With r²SCAN on r²SCAN+rVV10 geometries, we obtain for a surface Hf atom (bonded to 5 O; 3.1 Å below the adsorbate-free surface's top heavy atom) beside reacted SiH2 (turned into H3OSi (with OH from the slab, on O)) on amorphous HfO<sub>2</sub> with 6.7 OH groups/nm² (coverage 0.84 per nm²) (remark: one small patch, and a learned potential made the glass; other products may be lower) a ground-state Bader charge of Hf of 2.32 e.